TASK on r2SCAN+rVV10 geometries gives 2H-MoSe2 (P63/mmc) with V on 12.5% of the Mo sites (2.0×10²¹ cm⁻³) (bulk layered crystal, periodic array of neutral dopants, at the undoped r2SCAN+rVV10 lattice, no spin-orbit coupling) (remark: not checked against measurements) a percentage contribution of vanadium to the conduction band minimum (CBM) of 12 % and a CBM exchange splitting ΔEex (minority − majority) of 0.096 eV.